- AgCuF6 (P312): DFT-r2SCAN net magnetic moment 0.00 μB/atom
- GaSbSe4 (P-42c), on the lattice of GaPSe4: PET-OMat-S+D3(BJ) (machine-learned potential) (remark: doubtful: it relaxed to a cell whose proportions differ from the given one's by over 8%; without LO-TO splitting) highest zone-center phonon frequency 299 cm-1
- TaRhNi2 (I4/mmm): MACE-MPA-0 (machine-learned potential) bulk modulus 247 GPa
- Zr2Cu4Si3Ge (Amm2): MACE-MPA-0 (machine-learned potential) shear modulus (Hill average) 67.23 GPa, Young's modulus (Hill average) 174.3 GPa, highest zone-centre vibration of the computed cell 490.2 cm⁻¹, energy of mixing from ZrCu2Si2 and ZrCu2Ge2 in the I4/mmm structure -1.378 meV/atom, Poisson's ratio (Hill average) 0.296, longitudinal speed of sound in a polycrystal 5.884 km/s
- ZrMoS4 (Pmmn), +1.2% uniaxial strain along [100]: r²SCAN+D3(BJ) volume 20.0 Å³/atom
- Sn5Ge4Si (Imm2), at 4 GPa: DFT-r2SCAN (remark: without LO-TO splitting) highest zone-center phonon frequency 364 cm-1
- Au2CdSiSe3Te (Cm): DFT-PBEsol shear modulus (Hill average) 14.48 GPa, Young's modulus (Hill average) 38.53 GPa, highest zone-centre vibration of the computed cell 407.6 cm⁻¹, Poisson's ratio (Hill average) 0.330, longitudinal speed of sound in a polycrystal 2.771 km/s, transverse speed of sound in a polycrystal 1.395 km/s
- KNa2ZnH5 (Immm): PET-OMat-S (machine-learned potential) bulk modulus 28 GPa
- Pd6InSb (P-6m2): DFT-PBEsol bulk modulus 177 GPa
- In2Al2N3Sb (Pm): DFT-r2SCAN density of states within about 0.4 eV of the Fermi level 0.126 states/eV per atom, highest zone-centre vibration of the computed cell 708.7 cm⁻¹
- BaCaO4 (Cmmm): DFT-PBEsol volume 14.2 Å³/atom
- wurtzite SiGe (P63mc): Tersoff (force field) volume 21.3 Å³/atom
- Sr4Ir4AlCdSi2 (I4mm): DFT-PBEsol formation energy -0.54 eV/atom
- Ti3Mn2Fe (P4/mmm), -3% biaxial strain in the (001) plane: DFT-PBEsol net magnetic moment 0.00 μB/atom
- K2WO2F4 (C2/m): DFT-r2SCAN mean electronic relative permittivity 2.512, long-wavelength refractive index (mean over directions) 1.585
- Ga3AlN3As (Pm): DFT-PBEsol density of states within about 0.2 eV of the Fermi level 0.061 states/eV per atom